Calculated properties

- orthorhombic ZnCu2Zr3 (Cmmm, No. 65): r2SCAN imaginary part of the interband dielectric function at 3 eV 13, imaginary part of the interband dielectric function at 5 eV 9.2
- LaIr4Ge6 (I-42m): r2SCAN density of states at the Fermi energy including spin-orbit interaction 0.21 per eV per atom